{"compound": "Pt2Ni", "space_group": "Cmcm", "system": "keeping the Ir2Ni lattice", "method": "MACE-MPA-0 (machine-learned potential)", "G_VRH [GPa]": 95.04, "Young's modulus (Voigt–Reuss–Hill average) [GPa]": 259.2, "ν_VRH": 0.364, "longitudinal wave velocity of the polycrystalline aggregate [km s⁻¹]": 4.905, "transverse sound velocity vt of the polycrystalline aggregate [km s⁻¹]": 2.268, "Debye characteristic temperature from elastic data [K]": 319.9}